DFT results

SrCeAgSe2S (#63) was studied in r2SCAN+rVV10, where its closest Ag–S contact distance equals 2.57 Å, its closest Ag–Se contact distance equals 2.62 Å, its closest Ce–S contact distance equals 2.90 Å and its closest Sr–S contact distance equals 3.02 Å.
Within r2SCAN+rVV10, TlCuPuSeS2 (P21/m) is found to have a closest Cu–S contact distance of 2.32 Å, a closest Cu–Se contact distance of 2.45 Å, a closest Pu–S contact distance of 2.69 Å and a closest Tl–S contact distance of 3.24 Å.